First-principles data

1. Si3Ge2C3(1 1 0) (Fmm2), 4.7 Å film: PET-OMAD-S (machine-learned potential) γ_surf 1.32 J m⁻²
2. AuCuSn8 intermetallic (C222), (0 1 0) surface plane, 5.8 Å film: PET-MAD-S 1.6 (machine-learned potential) γ_surf 0.30 J m⁻²
3. anti-NiAs-type NbN(10-10), 7.5 Å film: DFT-r2SCAN γ_surf 2.24 J m⁻²
4. CsCl-type MgRh(1 1 0) (Pm-3m), 8.7 Å film: DFT-PBEsol γ_surf 1.72 J m⁻²
5. Ge(0001) (P6_3/mmc), 17.4 Å film: LDA (VWN) (remark: doubtful: it includes the strain energy of another functional's geometry) γ_surf 0.46 J m⁻² [experiment: Ge (Fd-3m): surface energy 1.06 J/m² ({111} implied)]
6. molybdenum arsenide (MoAs2) (C2/m), (1 0 0) surface plane, 3.9 Å film: DFT-r2SCAN γ_surf 1.21 J m⁻²
7. ordered PtSi0.5Ge0.5(0 1 0) (Pmc2_1), 6.1 Å film: PET-OMat-S (machine-learned potential) γ_surf 1.44 J m⁻²
8. ThSbTe(1 0 0) (P4/nmm), 4.4 Å film: PET-OMat-S (machine-learned potential) γ_surf 0.60 J m⁻²